First-principles data

According to r2SCAN+rVV10, the band of the Ru-O stretch of O bonded to C and Ru (one mode per cell) at the reacting site after the step CoCp(CO)2 → Co(C5H5)(CO)* + CO* on pristine Ru(0001) slab (cell area 1.0 nm²) (remark: not checked against measurements; the product may have lower forms) has an integrated IR absorption intensity per cell, polarised along the surface normal of 0.0 km/mol.

According to harmonic transition-state theory on r2SCAN+rVV10//rev-vdW-DF2, N(CH3)2* → CH3NCH2* + H* over the clean Al-terminated D023-ZrAl3(110) surface (remark: the same calculation in rev-vdW-DF2 missed its lab check on barriers) has a log10 of the forward rate constant in s⁻¹ at 200 °C of -3.0, a log10 of the forward rate constant in s⁻¹ at 300 °C of -0.1, a log10 of the forward rate constant in s⁻¹ at 400 °C of 1.9 and a lg(k_rev/s⁻¹) at 300 °C, site-normalised, unit coverages of 8.2.

According to DD-r2SCAN, an Y–Y defect pair (Y_La–Y_La) in A-La2O3 (ground-state structure at each charge state q) (remark: not checked against measurements) has a relaxation volume for q = -1, EF at the VBM of -11.8 Å^3 and an Ω_rel for q = -1 with EF at the conduction-band minimum of -12.3 Å^3.

According to r2SCAN+rVV10, a neutral In atom on Ga's site in clean GaAs(110), strained by −3.0% in its plane (1.27 nm² cell) (remark: this method missed its lab check) has a surface segregation energy referenced to layer 6, negative if favored of -0.28 eV, an E_seg (layer 6 → layer 2), negative if favorable of -0.18 eV, a ΔE_seg from layer 6 to layer 3, negative when the atom prefers layer 3 of -0.01 eV and a fourth-layer segregation energy, referenced to the sixth layer, negative if favourable of -0.01 eV.

According to DFT (r2SCAN), an O atom (bonded to 3 Ga; 3.49 Å from the defect) at interstitial H (charge -1; as H on metal; nearest metals Ga at 1.6 Å, Ga at 2.3 Å, Ga at 3.0 Å, Ga at 3.1 Å and Ga at 3.2 Å) in amorphous Ga2O3 (remark: such values missed their lab check; a learned potential made the glass; usually not the lowest form at this charge) has a ¹⁷O quadrupolar coupling constant C_Q of 2.30 MHz and an asymmetry ηQ of the quadrupole coupling tensor of 0.32.

At the HSE06 ΔSCF on r2SCAN+rVV10 geometries level, an O atom (in C8H20N2OTa; bonded to H and Ta, and to Hf of the surface) of the adsorbed product of the step O-Ta(NtBu)(NEt2)2* + H2O → O-Ta(NtBu)(NEt2)(OH)* + HNEt2 (earlier: Ta(NtBu)(NEt2)3 binds at O-H and loses NEt2 as HNEt2) on hydroxylated monoclinic HfO2 (-111) facet with 2.3 terminal OH and 2.3 μ-OH groups per nm² (coverage = 0.76/nm2) (remark: not checked against measurements; the product may have lower forms) shows a XPS chemical shift of O 1s vs. O bonded to 2 H in H2O(g) of -2.70 eV.

At the DFT (r2SCAN) level, Pt at the Σ3 (112)[1-10] symmetric tilt grain boundary in fcc Cu (one solute atom per 0.63 nm²) (remark: not checked against measurements) shows an E_seg^FS (substitutional site in bulk Cu → most stable site on either fracture surface, negative = bound) of -0.14 eV.

At the r2SCAN on PBEsol geometries level, germanium atoms randomly occupying rhodium lattice sites in Rh [No. 225] (concentration of 12.0 per 100 host sites) shows a N(EF) of 1.1 states/(eV atom).

At the r2SCAN+rVV10 level, a single Pd adatom on β-Si3N4(10-10) with 4.5 NH2 and 4.5 NH per nm² (before reaction with the surface) (remark: this method missed its lab check; may include a change of the surface itself) shows an E_bind vs. free atom (> 0 if bound) of 1.88 eV.

According to r2SCAN on r2SCAN+rVV10 geometries, a surface Cl atom (bonded to Si; 1.9 Å below the adsorbate-free surface's top heavy atom) beside intact adsorbed RuO4 on Si0.5Ge0.5(100)-(2×1), with one Cl on each dimer atom (coverage 0.82 per nm²) (remark: one random arrangement of the alloy; at best metastable, as a reacted form is lower; a bond of the surface opens) has a Cl Bader charge (ground state) of -0.73 e and a final-state partial charge on Cl from Bader analysis, including the charge of the core hole of -0.09 e.

At the r2SCAN+rVV10//rev-vdW-DF2 level, the reaction MoO2(acac)2* → MoO2(CH3C(O)CHC(CH2)O)(acac)* + H* on Mo(321) precovered with 9.0 NH per nm² (1.67 nm² cell, acac: acetylacetonate) (remark: the same calculation in rev-vdW-DF2 missed its lab check on clean surfaces' barriers; the layer rearranges into a higher form than its reference, and a lower one may exist; the search may have missed a lower arrangement of the layer) shows an intrinsic activation energy of the surface step, from the adsorbed reactant of 0.62 eV and a TS energy vs. gas-phase reactant of -3.78 eV.

At the r2SCAN+rVV10 level, a loss peak (mostly the O-H stretch of OH bonded to Hf and Si) in the infrared difference spectrum (after less before, reacting groups only, field normal to the surface, 20 cm-1 line width) of the step O-Hf(OMe)3* → O-HfH(OMe)2* + H2C=O (earlier: Hf(OMe)4 monomer binds at O-H and loses OMe as MeOH) on α-cristobalite SiO2(101) with 4.9 single silanols per nm² (1.6 nm² cell) (remark: not checked against measurements; the product may have lower forms) shows a decrease in IR intensity per cell (single-line equivalent, matched by peak height) of 13 km/mol.